Computed values

Si2N2O (amorphous), reaction Si-N + HF → Si-F + H-N of one molecule with one Si-N bond, local geometry of one bond selected for a low transition state: length 1.75 Å, Si–N–Si angles involving it 115° and 154°, 4 N nearest neighbours at the attacked Si, 3 Si at the leaving N
functional: PBE0-D3(BJ) on r²SCAN+rVV10 geometries
remark: a learned potential made the glass
calculated gap of the cell at Γ (before the molecule comes): 5.91 eV
calculated gap of the cell at Γ (with the molecule beside it, before it reacts): 6.07 eV

amorphous Si28B24N54C8H10 cell representing SiBCN with 8 at.% H, reaction B-C + HF → B-F + H-C of one molecule with one B-C bond, one representative bond, d(B–C) = 1.57 Å, attacked B bound to 2 N + 1 C, leaving C to 2 B + 2 Si, angles to the bond at C = 108°, 113°, 114°
functional: PBE0-D3(BJ) on r²SCAN+rVV10 geometries
remark: the glass is a bond-switching model; this glass's gap and easiest reactions may be those of defects
calculated gap of the cell at Γ (before the molecule comes): 3.82 eV

Si42C10O64 model of amorphous silicon oxycarbide containing 9 at.% carbon and no hydrogen, reaction Si-O + HCl → Si-Cl + H-O of one molecule with one Si-O bond, attack at the Si of one SiO4 unit, 1.63 Å bond taken as typical, leaving O shared by 2 Si with a bridging angle of 134°
functional: PBE0-D3(BJ) on r²SCAN+rVV10 geometries
remark: the glass is a bond-switching model; the attacked bond doesn't fully break
calculated gap of the cell at Γ (at the transition state): 6.79 eV
calculated gap of the cell at Γ (in the product): 7.22 eV

Si4O5N2 (amorphous), reaction Si-N + HF → Si-F + H-N of one molecule with one Si-N bond, scissile bond of 1.62 Å chosen to give a low-energy transition structure, attacked Si center bearing 3 N and 1 O, departing N 2-fold coordinated by Si with a bond angle of 142°
functional: PBE0-D3(BJ) on r²SCAN+rVV10 geometries
remark: a learned potential made the glass; the attacked bond doesn't fully break
calculated gap of the cell at Γ (in the product): 6.44 eV

HfAl2O5 (amorphous), reaction Al-O + H2O → Al-OH + H-O of one molecule with one Al-O bond, scission of one typical 1.77 Å bond, first shell of attacked Al: 4 O, of departing O: 2 Al + 1 Hf, O-centered angles involving this bond 113° and 142°
functional: PBE0-D3(BJ) on r²SCAN+rVV10 geometries
remark: a learned potential made the glass; the attacked bond doesn't fully break
calculated gap of the cell at Γ (in the product): 6.53 eV

organosilica glass (SiCOH) with Si:CH3 = 3:2 (model composition Si27C18O45H54), reaction Si-O + HBr → Si-Br + H-O of one molecule with one Si-O bond, attack at the Si of one SiO4 unit, 1.62 Å bond taken as typical, leaving O shared by 2 Si with a bridging angle of 139°
functional: PBE0-D3(BJ) on r²SCAN+rVV10 geometries
remark: the glass is a bond-switching model
calculated gap of the cell at Γ (before the molecule comes): 7.97 eV
calculated gap of the cell at Γ (with the molecule beside it, before it reacts): 7.55 eV
calculated gap of the cell at Γ (at the transition state): 6.61 eV
calculated gap of the cell at Γ (in the product): 7.79 eV

amorphous Si40C44H60 (SiC:H, [H] = 42 at.%), reaction Si-Si + HF → Si-F + H-Si of one molecule with one Si-Si bond, for cleavage of one typical 2.21 Å bond between the Si under attack (bound to 1 H, 2 C, 1 Si) and the departing Si (bound to 3 C, 1 Si, at 88°, 100° and 115° to that bond)
functional: r²SCAN+rVV10
remark: the glass is a bond-switching model; the attacked bond doesn't fully break
calculated gap of the cell at Γ (at the transition state): 2.88 eV
calculated gap of the cell at Γ (in the product): 2.75 eV

Si3N4 (amorphous), reaction Si-N + HCl → Si-Cl + H-N of one molecule with one Si-N bond, attack at the Si of one SiN4 unit, 1.65 Å bond taken as typical, leaving N shared by 2 Si with a bridging angle of 129°
functional: PBE0-D3(BJ) on r²SCAN+rVV10 geometries
remark: a learned potential made the glass; the molecule splits at another bond first; the attacked bond doesn't fully break
calculated gap of the cell at Γ (in the product): 5.11 eV

Zn2SiO4 (amorphous), reaction Zn-O + H2O → Zn-OH + H-O of one molecule with one Zn-O bond, one scissile bond of 1.93 Å picked for a low-energy TS, attacked Zn centre bearing 4 O, departing O bearing 1 Si and 2 Zn at 107° and 117° to the scissile bond
functional: PBE0-D3(BJ) on r²SCAN+rVV10 geometries
remark: a learned potential made the glass; the attacked bond doesn't fully break
calculated gap of the cell at Γ (at the transition state): 4.91 eV
calculated gap of the cell at Γ (in the product): 4.93 eV

HfSiO4 (amorphous), reaction Hf-O + H2O → Hf-OH + H-O of one molecule with one Hf-O bond, for one 1.87 Å Hf–O bond selected for low product energy, attacked Hf coordinated by 6 O, leaving O by 2 Hf, Hf–O–Hf angle 149°
functional: PBE0-D3(BJ) on r²SCAN+rVV10 geometries
remark: a learned potential made the glass
calculated gap of the cell at Γ (before the molecule comes): 6.71 eV

Al2O3 (amorphous), reaction Al-O + HBr → Al-Br + H-O of one molecule with one Al-O bond, local geometry of one bond selected for a low transition state: length 1.77 Å, Al–O–Al angles involving it 91° and 138°, 4 O nearest neighbours at the attacked Al, 3 Al at the leaving O
functional: PBE0-D3(BJ) on r²SCAN+rVV10 geometries
remark: a learned potential made the glass; the molecule falls apart with no barrier; the attacked bond doesn't fully break
calculated gap of the cell at Γ (in the product): 6.04 eV

organosilicate glass (SiCOH) with one methyl group to each Si (modelled as Si22C22O33H66), reaction Si-CH3 + H2 → Si-H + CH4 of one molecule with one Si-CH3 bond, at one 1.85 Å bond picked as typical, with the attacked Si bonded to 3 O and 1 C, and the leaving C to 3 H and 1 Si at angles of 110°, 111° and 112° to the bond
functional: PBE0-D3(BJ) on r²SCAN+rVV10 geometries
remark: the glass is a bond-switching model
calculated gap of the cell at Γ (before the molecule comes): 7.66 eV
calculated gap of the cell at Γ (with the molecule beside it, before it reacts): 7.73 eV
calculated gap of the cell at Γ (at the transition state): 6.62 eV
calculated gap of the cell at Γ (in the product): 7.67 eV

organosilicate glass (SiCOH) with CH2 as a quarter of its bridges (modelled as Si32C16O48H32), reaction Si-O + H2 → Si-H + H-O of one molecule with one Si-O bond, at one 1.63 Å bond picked as typical, with the attacked Si bonded to 4 O, and the leaving O to 2 Si at an angle of 144° to the bond
functional: PBE0-D3(BJ) on r²SCAN+rVV10 geometries
remark: the glass is a bond-switching model
calculated gap of the cell at Γ (before the molecule comes): 7.01 eV
calculated gap of the cell at Γ (with the molecule beside it, before it reacts): 7.10 eV
calculated gap of the cell at Γ (at the transition state): 6.82 eV
calculated gap of the cell at Γ (in the product): 7.04 eV

TiO2 (amorphous), reaction Ti-O + NH3 → Ti-NH2 + H-O of one molecule with one Ti-O bond, attack at the Ti of one TiO5 unit, 1.82 Å bond taken as typical, leaving O shared by 2 Ti with a bridging angle of 146°
functional: PBE0-D3(BJ) on r²SCAN+rVV10 geometries
remark: a learned potential made the glass; the attacked bond doesn't fully break
calculated gap of the cell at Γ (at the transition state): 4.66 eV
calculated gap of the cell at Γ (in the product): 4.57 eV

amorphous Si40O40N18C10H14 cell representing SiOCN with 11 at.% H, reaction Si-O + HF → Si-F + H-O of one molecule with one Si-O bond, at one 1.64 Å bond selected for a low product energy, attacked Si coordinated by 3 O and 1 C, leaving O by 2 Si, Si–O–Si angle 144°
functional: r²SCAN+rVV10
remark: the glass is a bond-switching model
calculated gap of the cell at Γ (before the molecule comes): 4.68 eV
calculated gap of the cell at Γ (with the molecule beside it, before it reacts): 4.63 eV
calculated gap of the cell at Γ (at the transition state): 4.62 eV
calculated gap of the cell at Γ (in the product): 4.66 eV

Al2SiO5 (amorphous), reaction Si-O + HF → Si-F + H-O of one molecule with one Si-O bond, for cleavage of one 1.61 Å bond chosen for its low final-state energy, with attack on Si bound to 4 O and the leaving O bridging 1 Si and 1 Al at 155°
functional: PBE0-D3(BJ) on r²SCAN+rVV10 geometries
remark: a learned potential made the glass; the molecule splits at another bond first
calculated gap of the cell at Γ (in the product): 6.17 eV

LaAlO3 (amorphous), reaction La-O + H2O → La-OH + H-O of one molecule with one La-O bond, one scissile bond of 2.5 Å picked for a low-energy TS, attacked La centre bearing 6 O, departing O bearing 1 Al and 3 La at 91°, 111° and 141° to the scissile bond
functional: PBE0-D3(BJ) on r²SCAN+rVV10 geometries
remark: a learned potential made the glass; the attacked bond doesn't fully break
calculated gap of the cell at Γ (at the transition state): 6.18 eV
calculated gap of the cell at Γ (in the product): 6.13 eV

amorphous MgSiO3, reaction Si-O + H2O → Si-OH + H-O of one molecule with one Si-O bond, at one 1.61 Å bond picked as typical, with the attacked Si bonded to 4 O, and the leaving O to 1 Si and 3 Mg at angles of 82°, 99° and 113° to the bond
functional: PBE0-D3(BJ) on r²SCAN+rVV10 geometries
remark: a learned potential made the glass
calculated gap of the cell at Γ (before the molecule comes): 6.20 eV
calculated gap of the cell at Γ (with the molecule beside it, before it reacts): 6.29 eV

borophosphosilicate glass with three B and two P to 14 Si (modelled as Si28B6P4O75), reaction P=O + HF → P(F)-OH of one molecule with one P=O bond, at one 1.46 Å bond picked for a low transition state and for a low product, with the attacked P bonded to 4 O, and the double bond's O to 1 P
functional: PBE0-D3(BJ) on r²SCAN+rVV10 geometries
remark: the glass is a bond-switching model; the highest of 2 saddles
calculated gap of the cell at Γ (at the transition state): 7.70 eV

amorphous SiCN:H dielectric whose H atomic fraction is 39% (represented by Si36N22C28H54), reaction Si-C + H2 → Si-H + H-C of one molecule with one Si-C bond, scission of one 1.92 Å bond chosen for its low-lying transition state, with 2 N and 2 C around the attacked silicon and 1 H and 3 Si around the leaving carbon, whose other bonds lie 93°, 102° and 146° from it
functional: PBE0-D3(BJ) on r²SCAN+rVV10 geometries
remark: the glass is a bond-switching model
calculated gap of the cell at Γ (before the molecule comes): 5.49 eV
calculated gap of the cell at Γ (with the molecule beside it, before it reacts): 5.59 eV
calculated gap of the cell at Γ (at the transition state): 5.41 eV
calculated gap of the cell at Γ (in the product): 5.45 eV

As2Se3 (amorphous), reaction As-As + H2O → As-OH + H-As of one molecule with one As-As bond, at one 2.52 Å bond picked for a low transition state, with the attacked As bonded to 2 Se and 1 As, and the leaving As to 2 Se and 1 As at angles of 86° and 96° to the bond
functional: PBE0-D3(BJ) on r²SCAN+rVV10 geometries
remark: a learned potential made the glass
calculated gap of the cell at Γ (before the molecule comes): 2.62 eV
calculated gap of the cell at Γ (with the molecule beside it, before it reacts): 2.40 eV
calculated gap of the cell at Γ (in the product): 2.55 eV

Si52N56H16 model of Si-rich a-SiN:H with 13% hydrogen content, reaction Si-N + H2 → Si-H + H-N of one molecule with one Si-N bond, for one representative 1.75 Å Si–N bond, attacked Si coordinated by 4 N, leaving N by 3 Si, at 125° and 127° to the breaking bond
functional: PBE0-D3(BJ) on r²SCAN+rVV10 geometries
remark: the glass is a bond-switching model; the highest of 2 saddles; a higher saddle may lie on the way
calculated gap of the cell at Γ (at the transition state): 3.91 eV

AlN (amorphous), reaction Al-N + H2 → Al-H + H-N of one molecule with one Al-N bond, at one 2.06 Å bond picked as typical, with the attacked Al bonded to 4 N, and the leaving N to 5 Al at angles of 90°, 96°, 110° and 154° to the bond
functional: PBE0-D3(BJ) on r²SCAN+rVV10 geometries
remark: a learned potential made the glass
calculated gap of the cell at Γ (before the molecule comes): 4.14 eV

fluorinated silica glass (SiOF) at 7 at.% F (simulated as Si36F8O68), reaction Si-O + HCl → Si-Cl + H-O of one molecule with one Si-O bond, local geometry of one site selected for a low transition state: Si–O 1.63 Å, Si–O–Si 132°, 4 O nearest neighbours at the attacked Si, 2 Si at the leaving O
functional: PBE0-D3(BJ) on r²SCAN+rVV10 geometries
remark: the glass is a bond-switching model
calculated gap of the cell at Γ (before the molecule comes): 8.47 eV
calculated gap of the cell at Γ (with the molecule beside it, before it reacts): 7.96 eV
calculated gap of the cell at Γ (in the product): 8.09 eV

amorphous CaMgSi2O6, reaction Si-O + H2O → Si-OH + H-O of one molecule with one Si-O bond, at one 1.59 Å bond picked as typical, with the attacked Si bonded to 4 O, and the leaving O to 1 Si and 2 Ca at angles of 129° and 130° to the bond
functional: PBE0-D3(BJ) on r²SCAN+rVV10 geometries
remark: a learned potential made the glass
calculated gap of the cell at Γ (before the molecule comes): 6.69 eV
calculated gap of the cell at Γ (with the molecule beside it, before it reacts): 6.64 eV

HfO2 (amorphous), reaction Hf-O + NH3 → Hf-NH2 + H-O of one molecule with one Hf-O bond, one representative scissile bond (2.2 Å), attacked Hf centre bound to 6 O, leaving-group O bound to 4 Hf at 99°, 102° and 105° to the scissile bond
functional: PBE0-D3(BJ) on r²SCAN+rVV10 geometries
remark: a learned potential made the glass
calculated gap of the cell at Γ (before the molecule comes): 6.44 eV
calculated gap of the cell at Γ (with the molecule beside it, before it reacts): 6.44 eV

Si44N62H26 model of a-SiN:H with 20% hydrogen content, reaction Si-N + NH3 → Si-NH2 + H-N of one molecule with one Si-N bond, for one representative 1.75 Å Si–N bond, attacked Si coordinated by 4 N, leaving N by 3 Si, at 116° and 125° to the breaking bond
functional: PBE0-D3(BJ) on r²SCAN+rVV10 geometries
remark: the glass is a bond-switching model; the attacked bond doesn't fully break
calculated gap of the cell at Γ (at the transition state): 6.04 eV
calculated gap of the cell at Γ (in the product): 5.88 eV

Hf2Si2O5N2 (amorphous), reaction Si-O + H2O → Si-OH + H-O of one molecule with one Si-O bond, for one representative 1.59 Å Si–O bond, attacked Si coordinated by 3 O and 1 N, leaving O by 2 Si, Si–O–Si angle 171°
functional: PBE0-D3(BJ) on r²SCAN+rVV10 geometries
remark: a learned potential made the glass; the highest of 2 saddles; the attacked bond doesn't fully break; a higher saddle may lie on the way
calculated gap of the cell at Γ (at the transition state): 4.90 eV

ZrO2 (amorphous), reaction Zr-O + H2 → Zr-H + H-O of one molecule with one Zr-O bond, local geometry of one site selected for a low transition state: Zr–O 2.01 Å, Zr–O–Zr 150°, 7 O nearest neighbours at the attacked Zr, 2 Zr at the leaving O
functional: r²SCAN+rVV10
remark: a learned potential made the glass
calculated gap of the cell at Γ (before the molecule comes): 4.16 eV
calculated gap of the cell at Γ (with the molecule beside it, before it reacts): 4.14 eV

SiO2 glass with six Si atoms per OH group (represented by Si36O75H6), reaction Si-OH + NH3 → Si-NH2 + H2O of one molecule with one Si-OH bond, single site chosen for a low-energy product: bond length 1.62 Å, Si under attack bound to 4 O, departing O bound to 1 H and 1 Si with a bond angle of 114°
functional: PBE0-D3(BJ) on r²SCAN+rVV10 geometries
remark: the glass is a bond-switching model; the highest of 2 saddles
calculated gap of the cell at Γ (at the transition state): 6.47 eV

InGaZnO4 (amorphous), reaction In-O + H2O → In-OH + H-O of one molecule with one In-O bond, at one 2.27 Å bond picked as typical, with the attacked In bonded to 6 O, and the leaving O to 2 Ga, 1 Zn and 1 In at angles of 95°, 96° and 96° to the bond
functional: PBE0-D3(BJ) on r²SCAN+rVV10 geometries
remark: a learned potential made the glass
calculated gap of the cell at Γ (before the molecule comes): 3.42 eV
calculated gap of the cell at Γ (with the molecule beside it, before it reacts): 3.44 eV

amorphous SiOₓ with x = 1.75 (modelled as Si40O70), reaction Si-O + HF → Si-F + H-O of one molecule with one Si-O bond, at one 1.62 Å bond picked as typical, with the attacked Si bonded to 4 O, and the leaving O to 2 Si at an angle of 125° to the bond
functional: r²SCAN+rVV10
remark: the glass is a bond-switching model
calculated gap of the cell at Γ (before the molecule comes): 5.02 eV
calculated gap of the cell at Γ (with the molecule beside it, before it reacts): 5.00 eV